Simulation summary

Within GGA-PBEsol, the anatase polymorph of TiO2 with substitution of 1 Ti by Gd and 1 O by F in every 16 formula units (most stable arrangement found, zero stress, space-group symmetry Pm, ideal anatase cell axes ordered a ≤ b, clamped single domain, 0 K) (remark: the same calculation in r2SCAN+rVV10 missed its lab check; functionals give different space groups; the cell is polar, so this may be a frozen ferroelectric's response) is found to have a dielectric constant along b between fields of ±1 MV/cm of 68.1, an induced polarization along b at 1 MV/cm (stiffer sense) of 5.71 μC cm⁻², a dielectric energy density at 1 MV/cm applied in the less easily polarised sense of the b axis of 2.80 J/cm³, a field-induced polarization at 1 MV/cm along b in the softer sense of 6.17 μC cm⁻² and an energy-storage density W at E = 1 MV/cm (E ∥ b, softer polarity) of 3.15 J/cm³.
the second intermediate of Si-O bond breaking in the aqueous etching of SiO2 by NH3 (modeled with the Si(OSiH3)3-OH cluster) (3 further explicit waters, etchant at 1 mol/L, associative path; at this point: adduct) was studied in ωB97M-V/SMD//B3LYP-D4, where its Wiberg bond order between the central Si and the leaving O equals 0.66 and its Wiberg bond index (WBI) for the new Si-N bond equals 0.73.
gaseous SbH2(NHtBu) (name: (tert-butylamido)dihydridoantimony) was studied in ωB97X-D3(BJ), where its Hirshfeld charge q(Sb) equals 0.26 e, its least positive Hirshfeld partial charge on a single terminal hydrogen at the antimony center equals -0.07 e, its most positive Hirshfeld partial charge on a single terminal H at the Sb centre equals -0.06 e and its Hirshfeld group charge of t-BuNH equals -0.13 e.
Within LAK on r2SCAN geometries, heavily carbon-doped AlSb (F-43m, 1.1×10²¹ dopant atoms/cm³ on 6.25% of the antimony sites) (periodic dopant array, charge state q = 0, cell fixed to the undoped r2SCAN+rVV10 lattice, no SOC) (remark: not checked against measurements) is found to have a Fermi level depth below the valence band maximum (undoped host, rigid-band approximation, same hole concentration) of 0.281 eV and a DOS at the Fermi level in the rigid-band approximation (undoped host, same hole density) of 6.1e+21 per eV per cm³.
The reaction AlCl3(g) → AlCl2* + Cl* (dissociative adsorption) at two bonded surface atoms (bare Si and bare Si) on otherwise hydrogen-covered silicon (110) surface (lateral cell area of 1.25 nm²) was studied in HSE06-D3(BJ)//r2SCAN+rVV10 with a CCSD(T) cluster correction (remark: r2SCAN+rVV10 missed its lab check on barriers; a higher saddle may lie on the way; the saddle covers only a later part of the step; the saddle covers only part of the step), where its activation energy for the back reaction equals 0.04 eV.
a lone Cu adatom on 1.5% biaxially compressed Ag(111) was studied in r2SCAN+rVV10 (remark: not checked against measurements), where its surface migration energy by the hopping mechanism, easiest direction equals 0.075 eV.
Within HSE, Ga vacancy point defect near the junction of GaN(0001) and Al0.25Ga0.75N lattice-coherent with it in the plane (depth 6.2 Å in GaN, interface 1 = Ga-polar (0001) GaN meeting Al0.25Ga0.75N, 4 N nearest neighbours) (remark: one site in one model; a metastable level; the defect moves or rebonds away from this site; this method missed its lab check; includes rebonding) is found to have a defect level above the GaN VBM for a change of charge from +3 to +2 with atoms frozen in the initial-state geometry of 2.15 eV, a relaxation energy after the vertical transition from charge +3 to +2 of 1.26 eV, a defect level above the GaN VBM for a change of charge from +2 to +3 with atoms frozen in the initial-state geometry of -0.21 eV, a relaxation energy after the vertical transition from charge +2 to +3 of 1.10 eV and a mass-weighted displacement ΔQ between charge states +3 and +2 of 13.5 amu^½ Å.
gas-phase ligand exchange between AlF3 and BBr3 to form AlBrF2 and BBr2F was studied in ωB97M-V//ωB97X-D3(BJ) (remark: not checked against measurements), where its enthalpy of the singlet transition state for step 2 of 2 relative to the separated reactants at 298 K equals -76.2 kJ mol⁻¹.
Within rev-vdW-DF2, the band of the bend of OH bonded to two Hf (the 3rd highest in wavenumber of 3 such; 2 modes per cell) at the reacting site after the step N-H* + HfCl4 → N-HfCl3* + HCl on aminated monoclinic HfO2(001) with 3.8 bridging NH2 and 3.8 bridging OH per square nanometre (A_cell = 1.1 nm²) (remark: not checked against measurements; the product may have lower forms) is found to have an absolute IR intensity A per cell (E-field perpendicular to the surface) of 25 km/mol.
wurtzite CdS (P63mc) with Br on 2.78% of the S sites (5.5×10²⁰ cm⁻³) (periodic array of neutral dopants, at the undoped r2SCAN+rVV10 lattice, no spin-orbit coupling) was studied in LAK on r2SCAN geometries (remark: not checked against measurements), where its root-mean-square matrix element for electron scattering by dopants, multiplied by the cell volume, at wavevector transfer 0.47 Å⁻¹ and 0.85 eV from the band edge equals 61 eV Å³.
Within LAK on r2SCAN geometries, an O atom (bonded to 2 In and 2 Zn; 3.48 Å from the defect) at an O vacancy (charge +2; the missing O was bonded to 2 In and 2 Zn; nearest metals In at 2.4 Å, In at 2.5 Å, Zn at 2.5 Å, Zn at 2.9 Å and Zn at 2.9 Å) in amorphous In-Zn oxide (In:Zn = 1:3) (remark: such values missed their lab check; a learned potential made the glass) is found to have a ¹⁷O quadrupole coupling constant (C_Q) of 4.66 MHz.
Within r²SCAN, Al diffusion along the (11-23)[1-100] symmetric tilt grain boundary in hcp Ru (remark: this method missed its lab check) is found to have a diffusion barrier of the Al_RuV_Ru pair along [1-100] of 1.31 eV, a diffusion barrier of the Al_RuV_Ru pair along [11-2-2] of 1.45 eV, an Em^[1-100] (Al interstitial/interstitialcy) of 0.56 eV and an Em^[11-2-2] (Al interstitial/interstitialcy) of 1.10 eV.
a 6-layer stack of WS2 in AbA BcB AbA BcB CaC AbA stacking (sites lettered from the bottom, anions in capitals) was studied in rev-vdW-DF2 with spin-orbit coupling (remark: not checked against measurements), where its Ev(Γ) vs. top-surface vacuum level equals -5.444 eV, its proportion of the valence-band-edge state localised in layer 1 from the bottom equals 1 %, its proportion of the valence-band-edge state localised in layer 2 from the bottom equals 4 %, its proportion of the valence-band-edge state localised in layer 3 from the bottom equals 11 %, its proportion of the valence-band-edge state localised in layer 4 from the bottom equals 29 % and its proportion of the valence-band-edge state localised in layer 5 from the bottom equals 40 %.
Within r²SCAN, cubic platinum dialuminide (PtAl2) (space group No. 225) (CaF2-type, tensile loading along [111] at a fixed hydrostatic tensile stress of 2 GPa, remaining stresses relaxed, σ and ε referenced to the hydrostatic state) is found to have a lateral strain in the [1-10] direction at 15% elongation of -5.0 %.
The Al_C–Be_C pair in diamond (carbon) (charge 0, spin 1/2, about Cs symmetry, nucleus: C with 4 C at 1.53 to 1.55 Å, 2.41 Å from the atom with the most spin) was studied in PBEsol on HSE06 geometries, where its ¹³C isotropic hyperfine parameter a_iso equals 12.2 MHz, its dipolar part of the ¹³C hyperfine interaction, (A∥ − A_iso)/2 equals 3.70 MHz and its integrated spin magnetization in the atom's Voronoi volume equals 0.026 electrons.
Within r2SCAN+rVV10, an N atom (bonded to 2 C and Hf) of intact adsorbed Hf(NMe2)4 on bare 4H-SiC(11-20) (coverage 0.93 per nm²) (remark: partly dissociated, with a bond stretched by over 18%) is found to have a d(N–C) of 1.45 angstrom, a d(N–Hf) of 2.05 angstrom and a height h above the top non-H atom of the adsorbate-free slab of 3.9 angstrom.
Within transition-state theory on HSE06-D3(BJ)//r2SCAN+rVV10, the reaction O-H* + InMe3 → O-InMe2* + CH4 (first ligand exchange) on hydroxylated monoclinic ZrO2(001), with 7.5 bridging OH per nm² (1.07 nm² cell) (remark: r2SCAN+rVV10 missed its lab check on barriers) is found to have a decadic logarithm of the unimolecular rate constant (s⁻¹) for reaction of the adsorbed complex at 100 °C of 6.9, a decadic logarithm of the unimolecular rate constant (s⁻¹) for reaction of the adsorbed complex at 200 °C of 8.3, a decadic logarithm of the unimolecular rate constant (s⁻¹) for reaction of the adsorbed complex at 300 °C of 9.2 and a decadic logarithm of the unimolecular rate constant (s⁻¹) for reaction of the adsorbed complex at 400 °C of 9.9.
Within rev-vdW-DF2, an ordered monolayer of the alcohol C4H10O (R-OH → RO* + H*, R = butyl, H* on a surface anion) on bare AlN(10-10) (4.32 molecules per nm², 2 per cell) (remark: this kind of calculation missed its lab check) is found to have a monolayer thickness (top atom of the uncoated surface to top atom of the molecules, excluding H) of 5.2 angstrom.
Mo_Sb in stibnite antimony sulfide (at the 4c position, 5 × S at ⟨d⟩ = 2.70 Å) was studied in G0W0@r2SCAN + r2SCAN+rVV10 relaxation energies (remark: less sure for a partly filled d or f shell; a charge may not be stable; not converged with the cell's size; not checked against measurements), where its triple donor level (+3/+2) above Ev equals 0.61 eV.
an isolated Cr adatom on Cu(100) was studied in RPBE (remark: the same calculation in r2SCAN+rVV10 missed its lab check on metal adatoms), where its E_ads (vs. isolated atom, negative = bound) equals -1.964 eV.
Mn_i in hexagonal lanthana was studied in r2SCAN with HSE06 band edges (remark: a lower state may be missing; a further charge may be stable; the carriers may be the host's own; a charge may not be stable), where its highest stable charge state equals 5 e.
Within DD-r2SCAN + one-dimensional multiphonon theory with HSE06 coupling, Sb_Ga in zinc-blende gallium arsenide (space group No. 216) (total magnetic moment 0 μB for q = +2 and 1 μB for q = +1) (remark: other routes probably dominate; such values missed their lab check badly, and real capture can be far faster) is found to have a hole trapping cross-section at room temperature, direct multiphonon mechanism, trap charge +1 before capture of 2.4e-22 cm².
Within r2SCAN on r2SCAN+rVV10 geometries, an O atom (bonded to 2 H, and to Ga of the surface) of intact adsorbed H2O on clean In0.5Ga0.5As(110) surface (0.69 nm⁻² coverage) (remark: the alloy is an ordered stand-in) is found to have a ground-state q_Bader(O) of -1.34 e, an O Bader charge (core-hole state, incl. hole charge) of -1.09 e and a core-hole-induced increase in the adsorbate's Bader electron count (overestimates CT) of 0.36.
Within r²SCAN, Ir on Ti's site in rutile TiO2 (space group P42/mnm) (net spin 1 μB at charge 0 and 0 μB at charge -1) (remark: depends on the cell's size) is found to have a mass-weighted displacement ΔQ between charge states 0 and -1 of 1.21 amu^½ Å and a largest single-atom relaxation between charge states 0 and -1 of 0.07 angstrom.
Within rev-vdW-DF2, the band of the symmetric C-H stretch of CH3 bonded to N (6 modes per cell) at the reacting site after the step Zn-O-H* + Hf(NMe2)4 → Zn-O-Hf(NMe2)3* + HNMe2 (earlier: ZnMe2 binds at O-H and loses Me as CH4, then H2O replaces the grafted group's Me with OH, releasing CH4) on α-cristobalite SiO2(101) with 4.9 single silanols per nm² (1.6 nm² cell) (remark: not checked against measurements; the product may have lower forms) is found to have an absolute IR intensity A per cell (E-field perpendicular to the surface) of 150 km/mol.
heavily silicon-doped BP (F-43m, 1.3×10²¹ dopant atoms/cm³ on 3.12% of the boron sites) (neutral dopants on a regular lattice, r2SCAN cell of the dopant-free crystal, SOC off) was studied in LAK on r2SCAN geometries (remark: not checked against measurements), where its ΔEV on doping (host-core aligned) equals -0.047 eV, its Bloch character retained by the valence band edge equals 99 %, its Si character of the VBM equals 1.2 %, its shift of the conduction band minimum on doping, referenced to the host atomic cores equals -0.125 eV, its fraction of spectral weight preserved at the conduction band edge equals 99 % and its Si character at the bottom of the conduction band equals 3.4 %.
An O atom (in O4Ru; bonded to Ru, and to Ge of the surface; one of 2 alike) of reacted RuO4 (inserted into a surface bond) on Cl/Ge(100)-(2×1) (1 ML, one Cl per dimer atom) (0.78 nm⁻² coverage) was studied in r2SCAN ΔSCF on r2SCAN+rVV10 geometries (remark: not checked against measurements; other products may be lower), where its ΔBE_initial(O 1s) vs. O bonded to Ru in RuO4(g) equals -1.02 eV.
An O atom (bonded to 3 In; to 4 In without the defect; 2.21 Å from the defect) at an O vacancy (charge +2; the missing O was bonded to 1 In, 1 Ga and 1 Zn; nearest metals In at 2.1 Å, Ga at 2.1 Å, Zn at 2.4 Å, In at 3.2 Å and Ga at 3.3 Å) in amorphous In-Ga-Zn oxide (In:Ga:Zn = 3:1:1) was studied in HSE06 on r2SCAN geometries (remark: such values missed their lab check; a learned potential made the glass), where its ¹⁷O quadrupole coupling constant (C_Q) equals 5.70 MHz.
Within rev-vdW-DF2//r2SCAN+rVV10, the reaction SiH2Cl2(g) + H* → SiH2Cl* + HCl(g) (exchange with a surface group; the molecule's Cl atom bonds to the surface group's H atom, and the rest of the molecule stays on the surface) at a surface In atom on H-passivated InN(0001) (0.75 ML H coverage, 1.30 nm² surface cell) (remark: not checked against measurements; other bonds change too) is found to have an E_rxn (separated products vs. separated reactants) of 0.47 eV, a reaction energy from separated reactants to adsorbed products, before desorption of -0.22 eV and a product desorption energy of 0.69 eV.
Within harmonic transition-state theory on r2SCAN+rVV10//rev-vdW-DF2, the reaction Al(N(CH3)2)(Me-amd)* → Al(Me-amd)* + N(CH3)2* on Al/Ru-terminated RuAl(110) (Me-amd: N,N'-dimethylacetamidinate) (remark: the same calculation in rev-vdW-DF2 missed its lab check on barriers; the slab's lower magnetic state isn't used) is found to have a log10 of the rate constant of the forward reaction in s⁻¹ at 200 °C of 5.2, a log10 of the rate constant of the forward reaction in s⁻¹ at 300 °C of 6.6, a log10 of the rate constant of the forward reaction in s⁻¹ at 400 °C of 7.6 and a log10 of the reverse rate constant in s⁻¹ at 300 °C, per site at unit coverages of 9.8.
Within detailed balance with unit sticking on optB88-vdW//rev-vdW-DF2, Al(C2H5)2Cl on the (001) face of Al/Cu-terminated η2-CuAl in the b < c < a setting (remark: the same calculation in rev-vdW-DF2 missed its lab check on binding energies) is found to have a log10 k_des (s⁻¹) at 200 °C of -1.2, a log10 k_des (s⁻¹) at 300 °C of 2.1 and a log10 k_des (s⁻¹) at 400 °C of 4.4.
An O atom (bonded to 3 Ga at 1.88 to 1.94 Å) in amorphous InGaO_x (In/Ga = 1/1) (melt-quench model no. 5, without defects) was studied in r2SCAN with semicore states (remark: such values missed their lab check; a learned potential made the glass), where its ¹⁷O quadrupole coupling constant (C_Q) equals 4.66 MHz.